1. cubic TaMnCo2 (space group Fm-3m), Mo_{Mn}, site fraction 1/8: LDA (remark: doubtful: it includes the strain energy of another functional's geometry) ΔE_sub 0.79 eV
2. VGaO3 (space group Cmcm), (010) surface, 12.1 Å film: r²SCAN (remark: not the ground state) highest spin moment of any atom 1.717 Bohr magnetons
3. monoclinic WMo2S6 (space group Cm), 2D sheet, 1 layer thick: r²SCAN+D3(BJ) me* 0.39 m0
4. Pd2Ni (space group I4/mmm), (001) surface, 21.8 Å film: r²SCAN magnetic moment 0.55 Bohr magnetons per atom
5. tetragonal TiAl2 (space group I4_1/amd): r²SCAN mean density of states in a window of roughly ±0.4 eV centred on EF 0.422 states/eV per atom
6. 16H polytype of CdI2 (space group P6_3mc), 2D sheet, 3-layer: rev-vdW-DF2 VBM depth below vacuum 6.49 eV
7. Sr7CaNi4 (space group P1): vdW-DF-cx (remark: doubtful: it includes the strain energy of another functional's geometry) heat of formation 0.01 eV per atom
8. trigonal CoAl5(10-10) slab (space group P-3m1), thickness t = 9.7 Å: PBEsol WF 4.16 eV